[DFT-PBEsol] WSe2O (#123) (remark: doubtful: the cell and its end members may not have kept one structure): mixing energy relative to WO3 and WSe3 in the Pm-3m structure = -31.92 meV atom⁻¹